When Hf$_{3}$TiZn$_{4}$ (P4/mmm) is calculated with DFT (r2SCAN), the formation energy is -0.2 eV/atom.
We ran DFT (r2SCAN) on Mg5RhPd4 (P4/mmm) and found that its unscreened plasma energy of free electrons is 5.42 eV, its least unscreened plasma energy over polarisations is 4.93 eV, its lowest plasmon is 14.90 eV, its plasmonic quality −ε1/ε2 at 633 nm is 0.93, its sunlight absorbed by an opaque piece is 29 % and its daylight through a 10 nm film is 36 %.